Simulation summary

HSE06 predicts that an interfacial Ge dangling bond (Si₂Ge back-bonds) at SiO₂ on unstrained Si₀.₂₅Ge₀.₇₅(001) (1.4 Å into the Si0.25Ge0.75 from interface 1, total charge 0, reaction: Ge• + H2 → Ge-H + H) (remark: one path at one site in one model; this method missed its lab check) has a reaction energy from isolated reactants to isolated products of 1.47 eV.
r2SCAN predicts that a Ge dangling bond (backed by two Si and one Ge) near the interface of SiO2 on relaxed Si0.75Ge0.25(001) (0.9 Å into the Si0.75Ge0.25 from interface 1, total charge 0, reaction: Ge• + H2 → Ge-H + H) (remark: one path at one site in one model; an end point may not be fully relaxed; the same calculation in HSE06 missed its lab check) has a reaction energy from isolated reactants to isolated products of 1.36 eV.